Computed values

Task: estimate the HISS result for interstitial O in amorphous Ga2O3 (at a site where it rests at charge 0 as a peroxide ion, with O bonded to Ga at 1.89 Å, Ga at 2.02 Å, and O bonded to Ga at 1.88 Å, Ga at 2.05 Å, Fermi level at the conduction band minimum, against ½O2) (remark: a learned potential made the glass; not checked against measurements, and a related check on crystals missed; a single hole may be bound too weakly; one site in one model).
Answer: E$_{form}$, charge state -1 -0.15 eV

Task: estimate the ωB97M-V/SMD//B3LYP-D4 result for the aqueous oxidation of the Si-H bond of Si(BH3⁻)(SiH3)(OH)-H (a cluster model of silicon with boron) by H2O2 (one-step oxidation, [etchant] = 1 M, 3 extra explicit H2O) (remark: this method missed its lab check).
Answer: G(reactant complex) − G(separated reactants) at 25 °C 24.6 kJ/mol and free energy of the product complex with respect to the isolated reactants at 25 °C -419.8 kJ/mol

Q: What does ωB97M-V//ωB97X-D3(BJ) give for the gas-phase electron-impact dissociative ionization NiS + e⁻ → Ni⁺ + S + 2e⁻ (remark: not checked against measurements)?
A: The reaction threshold energy from thermochemistry at 0 K is 10.83 eV.

Q: What does transition-state theory on HSE06-D3(BJ)//r2SCAN+rVV10 give for the reaction [C4H12NSi]* + Ru(cymene)(chd) → [C4H12NSi]Ru(cymene)* + chd (Ru(cymene)(chd) = (1,3-cyclohexadiene)(p-cymene)ruthenium) at a full inhibitor layer of bis(dimethylamino)dimethylsilane (bound by SiMe2(NMe2)2 + H* → SiC4H12N* + C2H7N; 0.7 per nm²) on SiOCH model surface of methylated a-SiO$_{2}$ (2.8 Si-CH$_{3}$/nm², 1.4 OH/nm²) (lateral cell area 1.45 nm², under 10 Pa of gas) (remark: not checked against measurements; from a constrained structure, not a true saddle; one patch of a glass that a learned potential made; the products lie above the transition state; the slab may have a lower form; the top may be a constrained point on the way into the layer; with estimated vibrations)?
A: The base-10 logarithm of the per-site net rate in s⁻¹ at 150 °C, assuming no competing reactions is -25.3, the base-10 logarithm of the per-site net rate in s⁻¹ at 250 °C, assuming no competing reactions is -20.5 and the base-10 logarithm of the per-site net rate in s⁻¹ at 350 °C, assuming no competing reactions is -17.4.